formula	symmetry	functional	result
Ba14Rh3Au6	Cm	r2SCAN	ρ × λ (worst axis) 83.6 ×10⁻¹⁶ Ω m²
Ca2Ir3Ga5	Ibam	r2SCAN	ρ × λ (worst axis) 29.6 ×10⁻¹⁶ Ω m²
orthorhombic La<sub>3</sub>Ge<sub>5</sub>	Cmcm	r2SCAN	ρ × λ (worst axis) 28.5 ×10⁻¹⁶ Ω m²
hexagonal LaZn<sub>2</sub>Ga	P6<sub>3</sub>/mmc	r2SCAN	ρ × λ (worst axis) 36.5 ×10⁻¹⁶ Ω m²
MoCo2Ge3	Pmc21	r2SCAN	ρ × λ (worst axis) 329 ×10⁻¹⁶ Ω m²
orthorhombic La<sub>2</sub>AgC	Cmcm	r2SCAN	ρ × λ (worst axis) 55.1 ×10⁻¹⁶ Ω m²
rhombohedral Zr<sub>7</sub>PS<sub>12</sub>	R-3	r2SCAN	ρ × λ (worst axis) 63.3 ×10⁻¹⁶ Ω m²
monoclinic Sr<sub>2</sub>Pd<sub>3</sub>Sn<sub>2</sub>	C2/m	r2SCAN	ρ × λ (worst axis) 210 ×10⁻¹⁶ Ω m²
monoclinic Ni<sub>3</sub>Ti(PO<sub>4</sub>)<sub>4</sub>	Pm	r²SCAN+U	ρ × λ (worst axis) 518 ×10⁻¹⁶ Ω m²; transport spin polarisation 100 %
monoclinic YRuGe<sub>2</sub>	P2<sub>1</sub>/m	r2SCAN	ρ × λ (worst axis) 40.5 ×10⁻¹⁶ Ω m²
orthorhombic Cu<sub>2</sub>F<sub>3</sub>	Imm2	r²SCAN+U	ρ × λ (worst axis) 319 ×10⁻¹⁶ Ω m²; transport spin polarisation -100 %
UBiSb	P4/nmm	r²SCAN+rVV10	ρ × λ (worst axis) 93.7 ×10⁻¹⁶ Ω m²
rhombohedral AgNiSe<sub>2</sub>	R-3m	r2SCAN	ρ × λ (worst axis) 22.8 ×10⁻¹⁶ Ω m²; transport spin polarisation 92 %
Y5Au4In	P4/mmm	r2SCAN	ρ × λ (worst axis) 18.8 ×10⁻¹⁶ Ω m²
orthorhombic CuAg<sub>2</sub>Al<sub>6</sub>	Immm	r2SCAN	ρ × λ (worst axis) 15.3 ×10⁻¹⁶ Ω m²
Ca5Ag2Sn	I4/mcm	r2SCAN	ρ × λ (worst axis) 45.4 ×10⁻¹⁶ Ω m²